{"formula": "ordered AgNbSe0.5S2.5", "sg": "Cm", "xc": "SG4", "remark": "doubtful: it includes the strain energy of another functional's geometry", "energy of mixing from AgNbSe3 and AgNbS3 in the Cmcm structure [meV/atom]": -0.386}